Simulation summary

Mn4FeCo7Si4 (Amm2) by r2SCAN -> maximum on-site magnetic moment 3.18 μB, J_s 1.25 T, absolute spin polarisation at the Fermi level 100 %
fcc Hg by r2SCAN -> net magnetic moment μ 0.00 μB/atom
MnO(OH) (Pna21) by r2SCAN+rVV10 -> maximum on-site magnetic moment 3.36 μB, J_s 1.44 T, E(lowest non-FM order) − E(FM) 4 meV per magnetic atom
orthorhombic Ni2CoS4 (No. 74) by r2SCAN -> ΔE_f -0.53 eV atom⁻¹